DFT (r2SCAN) run on V6RhAu (Pm-3) finished: free-carrier plasma frequency = 2.48 eV, v_F,rms = 1.73 ×10⁵ m/s, product of electrical resistivity ρ and carrier mean free path λ = 15.4 ×10⁻¹⁶ Ω m²
r2SCAN+SOC run on RbHgIF2 (P21/m, monoclinic) finished: spin-splitting energy ΔE (VB) = 0.00 meV, valence-band spin-splitting coefficient α = 0.00 eV Å, magnitude of the conduction-band spin splitting = 0.00 meV, conduction band spin splitting parameter α_c = 0.00 eV Å
DFT (r2SCAN) run on HfNiP2 (P4/nmm) finished: free-carrier plasma frequency = 4.24 eV, v_F,rms = 6.05 ×10⁵ m/s, product of electrical resistivity ρ and carrier mean free path λ = 17.9 ×10⁻¹⁶ Ω m², min. plasma freq. = 2.53 eV, maximum plasma frequency = 4.88 eV, ρλ along the most favorable axis = 13.7 ×10⁻¹⁶ Ω m²
DFT (r2SCAN) run on Co3Al3Si (R-3m, rhombohedral) (remark: metallic, and in good metals electrons carry most of the heat) finished: bulk-to-shear modulus ratio = 1.68, compressional wave velocity = 7.53 km/s, transverse wave speed c_T = 4.34 km/s, Debye sound velocity v_D = 4.82 km/s, Debye temperature θ_D = 620 K, theoretical minimum κ_L = 1.7 W m⁻¹ K⁻¹
DFT (r2SCAN) run on TiV3Al2 (P4/nmm, tetragonal) finished: partial DOS of Ti 3d states at E_F per eV and Ti atom = 0.48, partial DOS of V 3d states at E_F per eV and V atom = 0.71, partial DOS of Al 3p states at E_F per eV and Al atom = 0.13
DFT (r2SCAN) run on SrMgAg4Al2 (R-3m, rhombohedral) finished: lightness in the CIE L*a*b* color space = 85, CIELAB a* = 9, b* value = 12, C* = 15
DFT (r2SCAN) run on Eu2Pt3Sn5 (Cmc21, orthorhombic), 119Sn Mössbauer spectrum finished: mean IS (vs. CaSnO3 or SnO2) = 1.96 mm/s
DFT (r2SCAN) run on CaPd5B2 (Immm, orthorhombic) finished: Ca-site V_zz = 1.67 ×10²¹ V/m², EFG asymmetry (Ca) = 0.27, magnitude of the Ca quadrupole coupling constant = 1.65 MHz, maximum calcium nuclear quadrupole resonance (NQR) frequency = 0.350 MHz, B-site V_zz = 1.00 ×10²¹ V/m², EFG asymmetry (B) = 0.05
DFT (r2SCAN) run on Pd5Zn (Cmmm, orthorhombic) finished: volume-normalised absorption cross-section of a small spherical particle in water over 400–700 nm = 17 μm²/μm³, volume-normalised absorption cross-section of a small spherical particle in water over 700–1350 nm = 3.2 μm²/μm³
DFT (r2SCAN) run on Ti4NbGa3 (I4/mmm, tetragonal) finished: Ti–Ga nearest-neighbor distance = 2.70 Å, Ti–Nb nearest-neighbor distance = 2.75 Å
r2SCAN+rVV10 run on CaLa2P2 (P4/mbm, tetragonal) finished: shear modulus = 42.2 GPa, Young's modulus = 104 GPa, Poisson coefficient = 0.24, density ρ = 4.87 g/cc, incompressibility K = 66.5 GPa, universal elastic anisotropy index = 0.05
DFT (r2SCAN) run on LiAlMo2O8 (P-1) finished: incompressibility K = 60.5 GPa